## PtPdSe4 (P21/c, monoclinic), +4.5% (001) biaxial strain
r2SCAN+rVV10 results
strain-induced change in total energy: 42.68 meV atom⁻¹
average of the two in-plane principal stresses (tension taken as positive): 6.214 GPa